DFT results

Task: estimate the r²SCAN+rVV10 result for ZnNi8 [P-1, no. 2].
Answer: ρ 9.29 g/cc, energy above the convex hull of competing phases 18 meV atom⁻¹, cohesive energy of the solid 4.59 eV per atom and N(EF) 1.05 per eV per atom

Task: estimate the r²SCAN+rVV10 result for PbGa4Sb2Te [I-42m, no. 121].
Answer: ρ 6.01 g/cc, energy above the convex hull of competing phases 98 meV atom⁻¹ and cohesive energy of the solid 3.04 eV per atom

Q: What does DFT (r2SCAN) give for Ga6PtRu5 [Immm, no. 71]?
A: The ρ is 11.38 g/cc, the energy above the convex hull of competing phases is 0 meV atom⁻¹, the cohesive energy of the solid is 4.94 eV per atom and the N(EF) is 0.50 per eV per atom.

Task: estimate the DFT (r2SCAN) result for Bi2AuLa [P4/nmm, no. 129].
Answer: ρ 11.10 g/cc, energy above the convex hull of competing phases 66 meV atom⁻¹, cohesive energy of the solid 3.70 eV per atom and N(EF) 0.38 per eV per atom